Computed values

WC gives tetragonal ordered Sc0.5Al0.5N (P-4m2, No. 115) a mixing enthalpy with respect to F-43m AlN and F-43m ScN of 93.48 meV/atom.